First-principles data

The (Ti_Hf + P_Si) complex in zircon-type hafnium silicate (charge -2, spin 1/2, about C1 symmetry, nucleus: Ti with 7 O at 2.05 to 2.55 Å, part of the defect and with the most spin) was studied in r²SCAN on HSE06 geometries, where its spin density integrated over the atom's Voronoi cell equals 0.921 electrons.
Within r²SCAN ΔSCF on r²SCAN+rVV10 geometries, a C atom (bonded to 3 H and C; C-C 1.51 Å) of intact adsorbed Hf(NEtMe)4 on Mo(110)-(2×1) with 0.5 ML of O in threefold hollow sites (surface coverage 0.55 nm⁻²) (remark: not checked against measurements; at best metastable, as a reacted form is lower) is found to have a core-level C 1s binding-energy shift (relative to C bonded to 3 H and C in gaseous Hf(NEtMe)4, after adding the adsorbate-free surface's work function) of -0.82 eV, an initial-state part of the C 1s shift (relative to C bonded to 3 H and C in gaseous Hf(NEtMe)4, after adding the adsorbate-free surface's work function) of 1.57 eV and a final-state (screening) part of the C 1s shift (relative to C bonded to 3 H and C in gaseous Hf(NEtMe)4, after adding the adsorbate-free surface's work function) of -2.39 eV.
Within DD-r²SCAN, Nb_Zr in monoclinic zirconia (μ_tot(q = +1) = 0 μB, μ_tot(q = 0) = 1 μB) (remark: the host also self-traps holes; such values missed their lab check) is found to have a classical (Franck-Condon) emission energy for radiative hole capture at charge 0 of 3.20 eV and a vertical photoionization energy for hole emission from charge state +1 of 5.07 eV.
Within optB86b-vdW on r²SCAN geometries, Au on Ir's site in IrAl (Pm-3m) (remark: not checked against measurements) is found to have a solution energy of Au relative to bulk Au and bulk Ir of 2.06 eV.
C migration by the interstitial mechanism in TiSi2 (Cmcm) (at the highest saddle for diffusion in three dimensions, C next to 3 Si and 2 Ti) was studied in DFT-r2SCAN, where its C Bader charge equals -2.66 e and its Bader atomic volume of carbon equals 13.6 Å3.
The etch step *GaF + HF(g) → *GaF-F + H (on 1 N) (HF splitting its H-F bond) on 3/4-ML F-covered GaN(0001) (ML = one F per top Ga) (site with one Ga atom initially bonded to one F (1.77 Å) and three N (1.95, 1.97, 1.97 Å), 1.05 nm² surface cell) was studied in r²SCAN+rVV10 (remark: the polar slab has an unscreened field; the saddle covers only a later part of the step), where its gallium-fluorine distance in the transition-state geometry, for the bond that forms equals 1.91 Å, its interatomic F-H distance in the activated complex (bond cleaved by the reaction) equals 1.14 Å and its lower bound on the imaginary frequency of the transition state equals 805 cm⁻¹.
Within HISS, N on Si's site near the interface of SiO2 on Si0.75Ge0.25(001) strained to Si (3.8 Å into the Si0.75Ge0.25 from interface 1) (remark: one site in one model; the same calculation in HSE06 missed its lab check) is found to have a trap energy E_T − E_V for the 0/-1 transition, with respect to the Si₀.₇₅Ge₀.₂₅ valence band of 0.71 eV.
Within harmonic transition-state theory on rev-vdW-DF2, the surface reaction Ni(CH₂CHCH₂)₂_ads → Ni(CH₂CHCH₂)_ads + CH₂CHCH₂_ads on NiAl(100), Al termination (remark: this method missed its lab check on barriers) is found to have a log10 of the rate constant of the forward reaction in s⁻¹ at 200 °C of 13.0, a log10 of the rate constant of the forward reaction in s⁻¹ at 300 °C of 13.1, a log10 of the rate constant of the forward reaction in s⁻¹ at 400 °C of 13.1, a 300 °C reverse rate constant per site at unit coverages, log10(k/s⁻¹) of 3.0 and a log₁₀ of the surface reaction probability per collision from the gas phase at 300 °C of 0.0.
intergranular diffusion of Fe in fcc Al along the (321)[1̄11] symmetric tilt CSL boundary (Σ7) was studied in DFT-r2SCAN (remark: this method missed its lab check), where its Fe interstitial(cy) migration barrier along [1̄11] equals 1.58 eV and its Fe interstitial(cy) migration barrier along [14̄5] equals 1.58 eV.
The (Va_Si + Te_Si) complex in Si (silicon) (most stable geometry for each charge state) was studied in DFT-r2SCAN (remark: the spin is unsure), where its relaxation volume in charge state 0 equals -2.9 Å3, its biaxial strain coefficient of the formation energy, (001) plane, tensile strain positive, charge state q = 0 equals 22 meV/%, its rate of change of the formation energy with uniaxial-stress tensile strain along [110], q = 0, lowest value over orientations equals -9 meV/% and its dE_f/dε for uniaxial stress ∥ [110] (ε > 0 in tension, q = 0, max. over orientations) equals 30 meV/%.
Pt segregant at the Σ11 (113)[11̄0] STGB in fcc Rh (solute at the Rh site with the most free volume, 1 atom per 0.84 nm²) was studied in DFT-r2SCAN (remark: this method missed its lab check), where its segregation energy from substitutional solution in bulk rhodium (negative when the solute is bound) equals -0.11 eV.
Cᵢ in alpha-bismuth selenide was studied in r²SCAN+rVV10 (remark: the spin is unsure; a lower state may be missing), where its number of unpaired electrons in the +4 charge state equals 0.0, its number of unpaired electrons in the +3 charge state equals 1, its number of unpaired electrons in the +2 charge state equals 0.0, its number of unpaired electrons in the +1 charge state equals 1, its number of unpaired electrons in the 0 charge state equals 2 and its number of unpaired electrons in the -2 charge state equals 0.0.
An O atom (bonded to 3 Ga; to 2 Ga without the defect; 2.85 Å from the defect) at interstitial H (charge -1; as a hydroxyl; nearest metals Ga at 2.4 Å, Ga at 2.6 Å, Ga at 2.7 Å, Zn at 3.0 Å and Ga at 3.2 Å) in amorphous GaZnO_x (Ga/Zn = 5/1) was studied in LAK on r²SCAN geometries (remark: such values missed their lab check; a learned potential made the glass; metals trap two of the electrons), where its oxygen-17 quadrupolar coupling C_Q equals 5.03 MHz.
Cu_Mg in MgO (magnesium oxide) (electrically neutral, paramagnetic with 1 unpaired e⁻) was studied in r²SCAN + T-matrix and Boltzmann transport (remark: this method missed its lab check; leaves out scattering by the defect's spin or reorientation), where its κ_L at 300 K with 1 × 10¹⁷ defects/cm³ equals 53.8 W/(m K), its 300 K lattice thermal conductivity at a defect density of 1E18 cm-3 equals 53.6 W/(m K), its lattice heat conductivity for 1 × 10¹⁹ defects per cubic centimeter at 300 K equals 52.0 W/(m K), its κ_latt(300 K) at a defect concentration of 1×10²⁰ cm⁻³ equals 42.9 W/(m K) and its phonon heat conductivity for 1 × 10²¹ defects per cubic centimeter at 300 K equals 22.5 W/(m K).
An In atom (bonded to 5 O at 2.05 to 2.26 Å) in a-InGaZnO (In:Ga:Zn = 10:1:1) (no defects, quench #7) was studied in DFT-r2SCAN (remark: such values missed their lab check, which had only other elements; a learned potential made the glass), where its ¹¹⁵In quadrupole coupling C_Q (eQV_zz/h) equals 285 MHz and its electric field gradient asymmetry parameter equals 0.55.
Within HSE06 ΔSCF on r²SCAN+rVV10 geometries, a Si atom (in I3Si; bonded to 3 I, and to O of the surface) of reacted SiI4 (split into I3Si (on O) and I (on Hf)) on amorphous HfO₂ surface with OH at an areal density of 6.7 nm⁻² (surface coverage 0.84 nm⁻²) (remark: not checked against measurements; one small patch, and a learned potential made the glass; other products may be lower) is found to have a Si 2p3/2 core-level shift with respect to Si bound to 4 I atoms in gaseous SiI₄ of -1.88 eV.
An O atom (bonded to 3 In at 2.05 to 2.14 Å) in non-crystalline In₂O₃ (no defects, quench #6) was studied in HSE06 on r²SCAN geometries (remark: such values missed their lab check; a learned potential made the glass), where its oxygen-17 quadrupolar coupling C_Q equals 4.42 MHz.
The reaction N-H* + N-Ta(NH2)4* → (N)2Ta(NH2)3* + NH3 (condensation; following N-H* + TaCl5 → N-TaCl4* + HCl and then N-TaCl4* + NH3 → N-TaCl3(NH2)* + HCl and then N-TaCl3(NH2)* + NH3 → N-TaCl2(NH2)2* + HCl and then N-TaCl2(NH2)2* + NH3 → N-TaCl(NH2)3* + HCl and then N-TaCl(NH2)3* + NH3 → N-Ta(NH2)4* + HCl; the grafted Ta is bonded to one N of the surface) on AlN(101̄0) with Al-NH₂ and N-H surface groups, one on each top Al and N atom (0.93 nm² simulation cell) was studied in r²SCAN+rVV10 (remark: not checked against measurements; a surface group had already gained or lost an atom, unlike in the equation; the starting fragment isn't quite the equation's), where its E_des (product) equals 1.05 eV.
a CuInP2S6-type monolayer of CuBiP2S6 at the transition state of uniform reversal with its dipole opposite to the polar form's (the polar form is taken with its dipole pointing up, in an applied vertical field D/ε0, positive upward, atoms held fixed) was studied in r²SCAN+rVV10 (remark: not checked against measurements), where its energy relative to its polar form at -2 V/nm equals 173.50 meV per 10-atom cell, its energy relative to its polar form at -1 V/nm equals 180.00 meV per 10-atom cell, its energy relative to its polar form at -0.4 V/nm equals 183.97 meV per 10-atom cell, its energy relative to its polar form at 0 V/nm equals 186.65 meV per 10-atom cell, its energy relative to its polar form at 0.4 V/nm equals 189.35 meV per 10-atom cell and its energy relative to its polar form at 1 V/nm equals 193.45 meV per 10-atom cell.
The (Va_Zr + Nᵢ) complex in ZrAl (Cmcm) (in a hole beside the vacant site) was studied in r²SCAN + defect scattering theory (remark: not checked against measurements; another form has nearly the same energy), where its orientationally averaged specific residual resistivity (dilute limit) equals 51.1 μΩ cm per at.%, its dρ_0,a/dc (c → 0) equals 23.9 μΩ cm per at.%, its b-axis residual resistivity per atomic percent in the dilute limit equals 67.5 μΩ cm per at.% and its out-of-plane (c-axis) residual resistivity per at.%, dilute limit equals 61.8 μΩ cm per at.%.
Within rev-vdW-DF2, gaseous Zr2(NMe2)8 in the saturated vapor over solid Zr2(NMe2)8 (molecular crystal, sp. gr. C2/c, Z(primitive) = 2, assumed isotypic with the Hf analogue) (remark: this method missed its lab check on differences between like compounds; melting and decomposition are ignored; this method overstates metal-organics' vapor pressures, on average over tenfold; a very soft mode may overstate the entropy and pressure; this functional's sublimation energies depend on the pseudopotentials) is found to have a mole fraction at T(P_vap = 1 Torr) of 8.3e-11.
Hf in place of one Si atom 2.7 Å below the Si-terminated hexagonal MoSi2(10-11) surface was studied in rev-vdW-DF2, where its height of Hf relative to the top atomic plane of the clean surface equals -2.68 Å, its off-centre displacement of the hafnium atom equals 0.10 Å, its shortest d(Hf–Mo) equals 2.67 Å, its shortest d(Hf–Si) equals 2.70 Å, its net Bader charge of Hf equals 1.19 e and its maximum host-atom displacement Δr_max equals 0.28 Å.
Within RPBE//rev-vdW-DF2, the reaction Si3H8* → SiH3SiH2* + SiH3* on Si-terminated CoSi2(111) precovered with 0.7 iPr-dad per nm² (1.49 nm² cell, iPr-dad: 1,4-diisopropyl-1,4-diazabutadiene) (remark: the reactant is unbound in this method, so this means little) is found to have a transition-state energy relative to the adsorbed reactant of 1.06 eV.
Within RPBE//r²SCAN+rVV10, the removal of one surface atom as AuI3(g) on initially clean Au(100) after adsorption of 11.9 I atoms per nm² (in-plane supercell area: 1.34 nm2) (remark: not checked against measurements; a lower structure may exist; a rebuilt layer, which a real surface needn't reach; an upper bound) is found to have a minimum removal energy over the sites sampled, any ligands coming from the surface of 0.58 eV.
Within PBE0-D3(BJ)//ωB97X-D3(BJ), the gas-phase dissociation NbHEt4 → NbHEt3 + C2H5 (remark: not checked against measurements) is found to have a BDE(0 K) of 1.84 eV.
Within harmonic transition-state theory on optB88-vdW//rev-vdW-DF2, the reaction CH3C(CH2)CH2* → tmm* + H* on Al/Ru-terminated RuAl(110) (tmm: trimethylenemethane) (remark: the same calculation in rev-vdW-DF2 missed its lab check on barriers; a stray imaginary mode, so a lower structure may lie near) is found to have a log10 of the rate constant of the forward reaction in s⁻¹ at 200 °C of 7.4, a log10 of the rate constant of the forward reaction in s⁻¹ at 300 °C of 8.5, a log10 of the rate constant of the forward reaction in s⁻¹ at 400 °C of 9.2 and a 300 °C reverse rate constant per site at unit coverages, log10(k/s⁻¹) of 7.2.
Within transition-state theory with Eckart tunneling on ωB97M-V//ωB97X-D3(BJ), the gas-phase reaction InCp + HCl = InCl + CpH (remark: this method missed its lab check on rates) is found to have a high-pressure-limit log₁₀(reaction efficiency per collision) at 100 °C of -9.5, a high-pressure-limit log₁₀(reaction efficiency per collision) at 200 °C of -8.2, a high-pressure-limit log₁₀(reaction efficiency per collision) at 300 °C of -7.4 and a high-pressure-limit log₁₀(reaction efficiency per collision) at 400 °C of -6.8.
Within DFT-r2SCAN, the (Va_Zn + Va_Zn) complex in ZnSe (zinc selenide) (in the q = -2 charge state) (remark: such values missed their lab check, which had only other elements) is found to have an initial-state Se 3d core-level binding energy shift relative to the pristine crystal for an atom 4.1 Å from the defect center of -1.29 eV, an initial-state Se 3d core-level binding energy shift relative to the pristine crystal for an atom 4.2 Å from the defect center of -0.83 eV, an average change in zinc 2p binding energy from its perfect-crystal value for 2 atoms 4.4 Å from the defect center (initial-state approximation) of -0.81 eV, an average change in zinc 2p binding energy from its perfect-crystal value for 2 atoms 5.1 Å from the defect center (initial-state approximation) of -0.81 eV, an average change in zinc 2p binding energy from its perfect-crystal value for 2 atoms 5.2 Å from the defect center (initial-state approximation) of -0.73 eV and an initial-state Zn 2p core-level binding energy shift relative to the pristine crystal for an atom 5.9 Å from the defect center of -0.74 eV.
An O atom (bonded to 4 Zn; 3.08 Å from the defect) at an O vacancy holding one H (charge +1; as H on metal; the missing O was bonded to 1 Ga and 2 Zn; nearest metals Zn at 1.7 Å, Zn at 1.9 Å, Ga at 2.4 Å, Zn at 2.8 Å and Zn at 2.8 Å) in amorphous Ga-Zn oxide (Ga:Zn = 1:5) was studied in HSE06 on r²SCAN geometries (remark: such values missed their lab check; a learned potential made the glass), where its oxygen-17 quadrupolar coupling C_Q equals -1.65 MHz.
a short-circuited ZrN(111)/ZnO(0001)/ZrN(111) capacitor with a wurtzite film and Zr-terminated electrodes (single-domain film of 8 cation layers, rocksalt ZrN strained to the film lattice) was studied in HSE06 band edges on the r²SCAN+rVV10 line-up (remark: this method missed its lab check; an interface reacted; sensitive to the k-mesh; a band edge is near the Fermi level in r2SCAN+rVV10, so carriers may spill into the film), where its n-type Schottky barrier with polarisation pointing away from the interface equals 0.36 eV, its electron barrier height for polarization directed toward the interface equals 0.32 eV, its Φ_p (P pointing away from the interface) equals 2.19 eV and its hole barrier height for polarization directed toward the interface equals 2.23 eV.
Mg on Ti's site in anatase TiO2 (I41/amd) (net spin 2 μB at charge +2 and 1 μB at charge +1) was studied in DD-r²SCAN + one-dimensional multiphonon theory with HSE06 coupling (remark: the same atoms are lower as another defect; from an extrapolated curve; other routes probably dominate; such values missed their lab check badly, and real capture can be far faster), where its direct multiphonon electron capture cross-section at 300 K, charge state +2 equals 3.3e-22 cm².
The band of the bend of OH bonded to Si (mixed with the Si-O stretch of OH bonded to Si; the lower in wavenumber of 2 such; 2 modes per cell) at the reacting site after the step Hf-O-H* + AlMe3 → Hf-O-AlMe2* + CH4 (earlier: HfCl4 binds at O-H and loses Cl as HCl, then H2O replaces the grafted group's Cl with OH, releasing HCl (three times)) on α-cristobalite SiO2(101) with 4.9 single silanols per nm² (1.6 nm² cell) was studied in DFT-PBEsol (remark: not checked against measurements; the product may have lower forms), where its I_IR per cell (E ⊥ surface) equals 70 km/mol.